Simulation summary

substitutional Mn on the Ni site at the Σ7(321)[-111] symmetric tilt grain boundary in CsCl-type NiAl (1.09 solute atoms/nm²) was studied in DFT-r2SCAN, where its closest Mn-Al approach equals 2.49 Å, its closest Mn-Ni approach equals 2.58 Å, its net Bader charge of the Mn solute atom equals -0.11 e, its expansion normal to the boundary relative to the clean boundary equals 0.04 Å and its moment on the Mn solute atom equals 3.54 μB.